Computed values

Within r2SCAN+rVV10, a wurtzite-structured Zn₀.₆₇Mg₀.₃₃O(0001) thin film with rhenium (0001) top and bottom electrodes shorted together (8 cation planes thick, ordered alloy with zigzag chains of the rarer cation, hcp Re strained to fit the film, single domain, at the interface that the polarization points toward) (remark: not checked against measurements; an interface reacted) is found to have a distance between the film's outermost cation plane and the first electrode plane of 2.54 Å, a buckling of the first electrode layer of 0.10 Å, a Bader charge summed over the near half of the electrode, per interface area of -1.42 e/nm², an average Bader charge per O atom in the film's outermost O layer of -1.40 e and a maximum protrusion of film oxygen beyond the film's outermost cations of -0.67 Å.
The reaction O-H* + O-AlCl2* → (O)2AlCl* + HCl (later ligand exchange; following O-H* + AlCl3 → O-AlCl2* + HCl; the grafted Al is bonded to one O and one OH of the surface) on hydroxylated hexagonal La2O3(0001), with 10.0 OH per nm² (1.20 nm² cell) was studied in ωB97M-V//r2SCAN+rVV10 (remark: r2SCAN+rVV10 missed its lab check on barriers; the initial surface has a lower form; the products lie above the transition state; the saddle covers only part of the step), where its energy barrier equals 0.25 eV.
Within ωB97M-V/C-PCM//B3LYP-D4, Si–O bond cleavage in SiF₃-OTi(OH)₃ (titanium silicate cluster model) by HF in aqueous solution (3 extra explicit H2O, [etchant] = 1 M, associative pathway) (remark: this method missed its lab check; the change with temperature is unreliable; the metal has fewer neighbors than in many solids, so may react far more easily than its film; the metal may hold too few waters; forms with a further bridge, which can be much lower, were left out) is found to have a log10 of the pseudo-first-order Eyring rate constant per bond in s⁻¹ at 80 °C and 1 mol/L etchant of 4.4.
Within r2SCAN+rVV10 with HSE06 band edges, a substitutional Au impurity at the Bi site in α-dibismuth tritelluride (for atomic reservoirs at Δμ(Au) = 0 eV and Δμ(Bi) = 0 eV, zero being the pure element) (remark: not checked against measurements) is found to have an E_f(q = -2, EF = E_VBM) of 1.98 eV and a formation energy for EF in the middle of the band gap of 1.14 eV.
Within LAK on r2SCAN geometries, an O atom (bonded to 1 In, 1 Ga and 1 Zn; 3.14 Å from the defect) at interstitial H (charge -1; as a hydroxyl; nearest metals Zn at 2.3 Å, Ga at 2.3 Å, In at 2.5 Å, Ga at 2.8 Å and Ga at 3.0 Å) in amorphous In-Ga-Zn-O (In:Ga:Zn = 1:4:1) (remark: such values missed their lab check; a learned potential made the glass; metals trap two of the electrons, and in HSE06 such forms are almost never as stable as charge +1; the sign means little, as η is near 1) is found to have a nuclear quadrupole coupling constant C_Q of ¹⁷O of -3.91 MHz.
An O atom (bonded to 2 In and 1 Ga; 3.61 Å from the defect) at interstitial H (charge -1; as a hydroxyl; nearest metals In at 2.5 Å, In at 2.5 Å, Ga at 2.5 Å, Ga at 2.6 Å and In at 2.6 Å) in indium gallium oxide (amorphous, 1 In per 2 Ga) was studied in r2SCAN (remark: not checked against measurements; a learned potential made the glass; metals trap two of the electrons, and in HSE06 such forms are almost never as stable as charge +1; without the cell's charged background, about 0.2 eV higher per unit of positive charge; with the core hole its sign may differ), where its initial-state ΔBE(O 1s) vs. the O mean in the defect-free film equals -0.18 eV and its initial-state contribution to the O 1s binding energy shift, referenced to the same atom with no defect present equals -0.01 eV.
the protonolysis reaction Al(C₂H₅)₃(g) + CH₃SH(g) → Al(C₂H₅)₂(CH₃S)(g) + C₂H₆(g) was studied in transition-state theory with Eckart tunneling on PW6B95-D3(BJ)//ωB97X-D3(BJ) (remark: the same calculation in ωB97M-V missed its lab check on rates), where its log₁₀ of the rate coefficient in cm³ molecule⁻¹ s⁻¹ at 100 °C in the high-pressure limit equals -15.5, its log₁₀ of the rate coefficient in cm³ molecule⁻¹ s⁻¹ at 200 °C in the high-pressure limit equals -15.3, its log₁₀ of the rate coefficient in cm³ molecule⁻¹ s⁻¹ at 300 °C in the high-pressure limit equals -15.2 and its log₁₀ of the rate coefficient in cm³ molecule⁻¹ s⁻¹ at 400 °C in the high-pressure limit equals -15.1.
As_Ge at a Ge dangling bond with two Ge and one O back-bonds near the Ge(001)/GeO₂ interface (at a depth of 0.8 Å in the Ge from interface 1) was studied in r2SCAN (remark: one site in one model; shallow levels aren't counted), where its q for all EF within the Ge band gap equals 0.00 e.
Within DD-PBE0 on HSE06 geometries, a defect pair of a substitutional O impurity at the N site and a substitutional Ga impurity at the Al site in AlN (aluminium nitride) (charge 0, spin 1/2, about Cs symmetry, nucleus: N with 4 Al at 1.89 to 1.90 Å, 3.6 Å from the atom with the most spin, mean of 2 alike) (remark: this charge is never the stable one) is found to have an isotropic hyperfine parameter A_iso of ¹⁴N of 6.65 MHz, a nitrogen-14 anisotropic hyperfine parameter (A∥ − a)/2 of 0.47 MHz, an e²Qq/h (¹⁴N) of 0.25 MHz and a site spin magnetisation (Voronoi-cell integration) of 0.013 electrons.
Within PBEsol with a finer k-mesh on r2SCAN+rVV10 geometries, a short-circuited TiN(111)/HfO₂(001)/TiN(111) capacitor with a polar Pca2_1 film and Ti-terminated electrodes (8 cation planes thick, rock-salt TiN strained to fit the film, abrupt single-domain model, polarization counted from cubic fluorite, with 1/2 O added and 1/2 H added for each outermost cation at its top interface, at the top electrode) (remark: the same calculation in r2SCAN+rVV10 missed its lab check; includes any change in the interface's bonding) is found to have a ferroelectric modulation of the electron barrier height (polarisation away from minus towards the electrode) of -0.07 eV.
Within LDA on r2SCAN+rVV10 geometries, a vacuum-separated ZrO₂ (001) slab containing 6 cation planes and constructed from the non-centrosymmetric orthorhombic structure (space group Pca2_1) (c-polar, 1×2 cell, 2 OH⁻ on the +P face and 2 H⁺ on the −P face, 1 Hf-for-Zr per 53 Å² cell, dopants placed mid-slab) (remark: not checked against measurements; sensitive to the arrangement of H; its sign can depend on which middle layer the dopants took) is found to have a vacuum-level step change ΔΔE_vac (doped minus undoped, positive minus negative side of the polarisation) of 0.01 eV.
Within LAK on r2SCAN geometries, an O atom (bonded to 4 Zn; 3.33 Å from the defect) at an O vacancy (charge +2; the missing O was bonded to 1 Ga and 3 Zn; nearest metals Zn at 2.3 Å, Zn at 2.4 Å, Zn at 2.6 Å, Ga at 3.0 Å and Zn at 3.4 Å) in amorphous In-Ga-Zn-O (In:Ga:Zn = 2:1:3) (remark: such values missed their lab check; a learned potential made the glass) is found to have a nuclear quadrupole coupling constant C_Q of ¹⁷O of 3.89 MHz.